DFT results

| Formula | Case | Functional | Remark | Lowest principal value of the static dielectric constant κ | Middle eigenvalue of the static dielectric tensor | Largest principal static dielectric constant |
|---|---|---|---|---|---|---|
| rutile TiO2 supercell (8 formula units) with 1 W substituting for Ti and 2 N for O | lowest arrangement found, stress-free, space group Cm, the ideal rutile cell's axes a ≤ b, single domain at 0 K and fixed strain | PBEsol | the same calculation in r2SCAN+rVV10 missed its lab check; the cell is polar, so this may be a frozen ferroelectric's response; undoped rutile TiO2 comes out much too soft | 167 | 226 | 253 |
| Mg-doped rutile TiO2 with 1 Mg replacing Ti and 1 O vacancy per 8 formula units | lowest arrangement found, (101) film clamped to the lattice of IrO2, space group P1, the ideal rutile cell's axes, single domain at 0 K and fixed strain | r2SCAN+rVV10 with PBEsol's Born charges and ε∞ | this method missed its lab check; for one orientation of the dopants; undoped rutile TiO2 comes out much too soft | 58.1 | 67.4 | 88.7 |
| Sn-doped rutile TiO2 (2 Sn replacing Ti in 8 formula units) | one quasi-random cell, stress-free, space group P1, the ideal rutile cell's axes a ≤ b, single domain at 0 K and fixed strain | r2SCAN+rVV10 with PBEsol's Born charges and ε∞ | this method missed its lab check; functionals disagree on how polar it is; the cell is polar, so this may be a frozen ferroelectric's response; undoped rutile TiO2 comes out much too soft | 59.8 | 102 | 241 |
| lanthanum- and phosphorus-doped TiO2 anatase (1 La and 1 P in place of titanium in 8 formula units) | lowest arrangement found, stress-free, space group P1, the ideal anatase cell's axes a ≤ b, single domain at 0 K and fixed strain | r2SCAN+rVV10 with PBEsol's Born charges and ε∞ | this method missed its lab check; the anatase cell is probably only metastable; the anatase cell is partly reconstructed | 17.9 | 27.7 | 38.4 |